First-principles data

Within MACE-MPA-0 (machine-learned potential), Fe₆Co (R3̄) is found to have an atomic volume of 11.8 Å^3/atom.
Within MACE-MPA-0 (machine-learned potential), InGa3Al2AsSb5 (P1) is found to have a bulk modulus B of 49 GPa.
the manganese diantimonide(001) surface (Pa3̄) (9.7 Å film) was studied in DFT-PBEsol, where its avg. NN distance r_NN equals 2.625 Å, its geometric slab thickness excluding atomic radii equals 7.125 Å and its shortest interatomic distance equals 2.527 Å.
Within PET-OMat-S (machine-learned potential), Fe₅Sb₃As (Imm2) is found to have an isotropic aggregate V_S of 2.382 km/s and a θ_D from elastic constants of 313.3 K.